Calculated properties

Calculations on a neutral Te vacancy in CaLaAsTe (space group R3m) with r2SCAN+rVV10 yield a change of the net moment by a vacancy of 1.01 μB.
With r2SCAN+rVV10, we obtain for a neutral Zn vacancy in KNaZn2H2Te2 (space group P21/m) a change of the net moment by a vacancy of 0.00 μB.
With DFT-r2SCAN, we obtain for a neutral vanadium vacancy in NiV4S8 (space group C2/m) a change of the net moment by a vacancy of 4.95 μB.
With DFT-r2SCAN, we obtain for a neutral Ti vacancy in titanium dioxide(B) (space group C2/m) a change of the net moment by a vacancy of 2 μB.
With r2SCAN+rVV10, we obtain for a neutral Te vacancy in Ba3Ca2As2Te2 (space group R-3m) a change of the net moment by a vacancy of 0.99 μB.
With r2SCAN+rVV10, we obtain for a neutral I vacancy in Ba10Au3I17 (space group P21/m) a change of the net moment by a vacancy of 1 μB.
Calculations on a neutral Zn vacancy in Zn2OH(OH) (space group Pmn21) with DFT-r2SCAN yield a change of the net moment by a vacancy of 0.00 μB.
Calculations on a neutral Ir vacancy in YIr3 (space group P63/mmc) with DFT-r2SCAN yield a change of the net moment by a vacancy of 0.00 μB.
Calculations on a neutral N vacancy in Li2Mg2Hf3N6 (space group C2/m) with DFT-r2SCAN yield a change of the net moment by a vacancy of 0.00 μB.
With DFT-r2SCAN, we obtain for a neutral Ga vacancy in ScRh3Ga2 (space group P-3m1) a change of the net moment by a vacancy of 0.00 μB.
Calculations on a neutral Cu vacancy in SrCu2O2 (space group Immm) with DFT-r2SCAN yield a change of the net moment by a vacancy of 0.87 μB.
Calculations on a neutral S vacancy in Sr5Te2S3 (space group P-3m1) with r2SCAN+rVV10 yield a change of the net moment by a vacancy of 0.00 μB.
Calculations on a neutral S vacancy in NaCa4SiS4 (space group Pban) with DFT-r2SCAN yield a change of the net moment by a vacancy of 0.00 μB.
With DFT-r2SCAN, we obtain for a neutral Cu vacancy in Th2Cu3Ag (space group P6/mmm) a change of the net moment by a vacancy of 0.00 μB.
Calculations on a neutral O vacancy in CdMn12Al7Si11O44(AsO4) (space group P1) with r2SCAN+U yield a change of the net moment by a vacancy of 0.00 μB.
With DFT-r2SCAN, we obtain for a neutral O vacancy in K2BiPaO6 (space group Pm-3m) a change of the net moment by a vacancy of 0.00 μB.
With DFT-r2SCAN, we obtain for a neutral O vacancy in Pb3HgRu4O14 (space group Pmna) a change of the net moment by a vacancy of -0.64 μB.
Calculations on a neutral Cu vacancy in Li4Cu2AsP (space group Pmn21) with DFT-r2SCAN yield a change of the net moment by a vacancy of 1 μB.
Calculations on a neutral Se vacancy in HgWSe2 (space group P-6m2) with r2SCAN+rVV10 yield a change of the net moment by a vacancy of 0.00 μB.
With DFT-r2SCAN, we obtain for a neutral O vacancy in BaLa2Cu2O7 (space group I4/mmm) a change of the net moment by a vacancy of 0.00 μB.
With DFT-r2SCAN, we obtain for a neutral Zn vacancy in RbK6Li5Ba5Zn6GeF36 (space group Cm) a change of the net moment by a vacancy of 0.00 μB.
Calculations on a neutral Nb vacancy in ZrNb4Si2Sb (space group I4/mcm) with DFT-r2SCAN yield a change of the net moment by a vacancy of 0.00 μB.
Calculations on a neutral O vacancy in CaZn3Ti4O12 (space group Im-3) with DFT-r2SCAN yield a change of the net moment by a vacancy of 0.00 μB.
With DFT-r2SCAN, we obtain for a neutral Te vacancy in Cr2Te4O11 (space group P21/c) a change of the net moment by a vacancy of 0.00 μB.